Simulation summary

Compound, Symmetry, Method, Result
orthorhombic ordered CaGa0.5Al1.5, Pmm2, r²SCAN, stiffness coefficient c11 32.5 GPa; stiffness coefficient c12 32.5 GPa; stiffness coefficient c13 31.5 GPa; stiffness coefficient c22 139 GPa; stiffness coefficient c23 28.1 GPa; stiffness coefficient c33 142 GPa
orthorhombic Zr6C2O, Pnnm, r²SCAN, stiffness coefficient c11 262 GPa; stiffness coefficient c12 93.5 GPa; stiffness coefficient c13 92.0 GPa; stiffness coefficient c22 294 GPa; stiffness coefficient c23 87.7 GPa; stiffness coefficient c33 264 GPa
triclinic Nd2Co(SO4)2(TeO3)2, P-1, r2SCAN+U, stiffness coefficient c11 97.8 GPa; stiffness coefficient c12 30.1 GPa; stiffness coefficient c13 42.1 GPa; stiffness coefficient c22 93.7 GPa; stiffness coefficient c23 37.1 GPa; stiffness coefficient c33 73.8 GPa
hexagonal lanthanum palladium copper silicide (La2PdCuSi2), P-6m2, r²SCAN, stiffness coefficient c11 157 GPa; stiffness coefficient c12 77.0 GPa; stiffness coefficient c13 54.8 GPa; stiffness coefficient c33 137 GPa; stiffness coefficient c44 40.8 GPa
hexagonal Sc-Pt-Sn compound ScPtSn, P-62c, r²SCAN, stiffness coefficient c11 225 GPa; stiffness coefficient c12 96.5 GPa; stiffness coefficient c13 99.4 GPa; stiffness coefficient c33 153 GPa; stiffness coefficient c44 73.9 GPa
cubic Sr4NiSb3O12, Im-3m, r2SCAN+U, stiffness coefficient c11 273 GPa; stiffness coefficient c12 85.3 GPa; stiffness coefficient c44 79.7 GPa
Ba2SiTe2Se2, P21/m, r2SCAN+rVV10, stiffness coefficient c46 -2.1 GPa
güggenite (Cu2MgO3), -, r²SCAN, stiffness coefficient c44 38.0 GPa; stiffness coefficient c55 66.0 GPa; stiffness coefficient c66 99.9 GPa
tetragonal ordered Sr0.5Ca0.5S, P4/mmm, r2SCAN+rVV10, stiffness coefficient c11 108 GPa; stiffness coefficient c12 46.4 GPa; stiffness coefficient c13 20.4 GPa; stiffness coefficient c33 134 GPa; stiffness coefficient c44 30.9 GPa; stiffness coefficient c66 56.5 GPa
C13H9CdN5S5, P-1, r2SCAN+rVV10, stiffness coefficient c24 -1.1 GPa; stiffness coefficient c25 0.3 GPa; stiffness coefficient c26 -3.0 GPa; stiffness coefficient c34 0.3 GPa; stiffness coefficient c35 -1.9 GPa; stiffness coefficient c36 0.8 GPa
orthorhombic copper vanadium oxide (Cu3VO6), Cmc2_1, r²SCAN, stiffness coefficient c44 19.7 GPa; stiffness coefficient c55 36.7 GPa; stiffness coefficient c66 21.8 GPa
InSnF3, Cm, r2SCAN+rVV10, stiffness coefficient c11 21.3 GPa; stiffness coefficient c12 -8.5 GPa; stiffness coefficient c13 8.4 GPa; stiffness coefficient c22 57.4 GPa; stiffness coefficient c23 7.9 GPa; stiffness coefficient c33 14.8 GPa
LiAsF6, R-3, r²SCAN, stiffness coefficient c11 42.1 GPa; stiffness coefficient c12 -1.3 GPa; stiffness coefficient c13 17.1 GPa; stiffness coefficient c33 68.4 GPa; stiffness coefficient c44 26.4 GPa; stiffness coefficient c14 -6.5 GPa
C10H12CdN10O4S2, P21/c, r2SCAN+rVV10, stiffness coefficient c11 21.2 GPa; stiffness coefficient c12 13.2 GPa; stiffness coefficient c13 10.0 GPa; stiffness coefficient c22 33.5 GPa; stiffness coefficient c23 21.5 GPa; stiffness coefficient c33 33.7 GPa
monoclinic Mg-In-Bi compound Mg4In7Bi, C2/m, r²SCAN, stiffness coefficient c44 16.0 GPa; stiffness coefficient c55 10.2 GPa; stiffness coefficient c66 4.4 GPa; stiffness coefficient c15 7.3 GPa; stiffness coefficient c25 -0.4 GPa; stiffness coefficient c35 4.0 GPa
orthorhombic La-Ag-Zn-Al compound LaAgZn2Al, Imm2, r²SCAN, stiffness coefficient c44 35.4 GPa; stiffness coefficient c55 33.8 GPa; stiffness coefficient c66 27.0 GPa
rhombohedral lanthanum silver telluride (LaAg8Te6), R-3, r2SCAN+rVV10, stiffness coefficient c15 -1.2 GPa
triclinic (C4H6O2N2)(C2H2O4)·2H2O, P-1, r2SCAN+rVV10, stiffness coefficient c45 0.7 GPa; stiffness coefficient c46 -1.3 GPa; stiffness coefficient c56 -4.2 GPa
monoclinic Pt-Ag compound Pt4Ag5, Cm, r²SCAN, stiffness coefficient c46 13.0 GPa
rhombohedral AuGeP, R3m, r²SCAN, stiffness coefficient c11 116 GPa; stiffness coefficient c12 26.1 GPa; stiffness coefficient c13 38.2 GPa; stiffness coefficient c33 339 GPa; stiffness coefficient c44 16.3 GPa; stiffness coefficient c14 2.4 GPa
monoclinic C12H16Cl4N2Pd, C2/m, r2SCAN+rVV10, stiffness coefficient c11 19.9 GPa; stiffness coefficient c12 10.4 GPa; stiffness coefficient c13 3.1 GPa; stiffness coefficient c22 25.0 GPa; stiffness coefficient c23 3.5 GPa; stiffness coefficient c33 61.5 GPa
BaCaCuO3, C2/m, r²SCAN, stiffness coefficient c11 189 GPa; stiffness coefficient c12 81.1 GPa; stiffness coefficient c13 66.0 GPa; stiffness coefficient c22 191 GPa; stiffness coefficient c23 54.7 GPa; stiffness coefficient c33 164 GPa
triclinic CsHIF7, P-1, r²SCAN, stiffness coefficient c45 0.1 GPa; stiffness coefficient c46 1.1 GPa; stiffness coefficient c56 -1.3 GPa
Y2Ag3ScTe6, C2/m, r2SCAN+rVV10, stiffness coefficient c46 11.6 GPa
Cr3FeB2, Fmm2, r²SCAN, stiffness coefficient c44 175 GPa; stiffness coefficient c55 231 GPa; stiffness coefficient c66 195 GPa
C20H22O6, C2, r2SCAN+rVV10, stiffness coefficient c44 7.2 GPa; stiffness coefficient c55 6.0 GPa; stiffness coefficient c66 9.1 GPa; stiffness coefficient c15 0.3 GPa; stiffness coefficient c25 -0.7 GPa; stiffness coefficient c35 1.9 GPa
monoclinic AuC3NH5Cl, P2_1/m, r2SCAN+rVV10, stiffness coefficient c46 1.8 GPa
triclinic C28H28Br2Cd2N4O10, P-1, r2SCAN+rVV10, stiffness coefficient c44 5.8 GPa; stiffness coefficient c55 7.8 GPa; stiffness coefficient c66 11.5 GPa; stiffness coefficient c14 -1.6 GPa; stiffness coefficient c15 -2.1 GPa; stiffness coefficient c16 3.3 GPa
monoclinic Ta2WSeS5, Cm, r2SCAN+rVV10, stiffness coefficient c11 217 GPa; stiffness coefficient c12 61.2 GPa; stiffness coefficient c13 8.2 GPa; stiffness coefficient c22 218 GPa; stiffness coefficient c23 7.8 GPa; stiffness coefficient c33 49.9 GPa
orthorhombic Mn-Fe-Co compound MnFeCo6, Amm2, r²SCAN, stiffness coefficient c44 149 GPa; stiffness coefficient c55 65.7 GPa; stiffness coefficient c66 151 GPa
orthorhombic Ba-Mn-Al compound BaMnAl4, Pmma, r²SCAN, stiffness coefficient c11 121 GPa; stiffness coefficient c12 35.1 GPa; stiffness coefficient c13 18.5 GPa; stiffness coefficient c22 106 GPa; stiffness coefficient c23 22.2 GPa; stiffness coefficient c33 72.5 GPa
orthorhombic Zr-Pd-Zn compound ZrPdZn2, Pmmn, r²SCAN, stiffness coefficient c44 84.3 GPa; stiffness coefficient c55 12.3 GPa; stiffness coefficient c66 59.3 GPa